At the PBE0-D3(BJ)//ωB97X-D3(BJ) level, the dissociative attachment of a free electron to TeH(CF3) (gas phase, products Te(CF3)⁻ and H) (remark: not checked against measurements) shows a thermochemical onset at 0 K of 0.13 eV. At the r2SCAN on HSE06 geometries level, Mg substituting for Si in low quartz (SiO2) (charge -1, spin 1/2, about C1 symmetry, nucleus: Si with 4 O at 1.60 to 1.65 Å, 1.65 Å from the atom with the most spin) (remark: HSE06, which gave the structure, may spread the hole too far; the isotropic part lacks core polarization) shows an isotropic part of the ²⁹Si hyperfine tensor of 31.1 MHz and an anisotropic ²⁹Si hyperfine constant b (A∥ = a + 2b) of -0.83 MHz. At the HSE06 ΔSCF level, the mean line of the regular In atoms inside the In0.5Ga0.5P in a stack of pseudomorphic In0.5Ga0.5P on GaAs(001) (remark: one small model of the interface; the alloy is an ordered stand-in) shows an E_B(In 3d, solid, from GaAs VBM) − E_B(In 3d, InCl3 gas, from E_vac) of -9.44 eV. According to RPBE on rescaled r2SCAN geometries, a free-standing 0.89 nm thick (111) film of Ir (space group Fm-3m) (4 atomic layers) (remark: not checked against measurements) has an E − E_bulk per atom at 0 K of 0.416 eV per atom and an excess energy per unit nominal surface area at 0 K of 2.04 J m-2.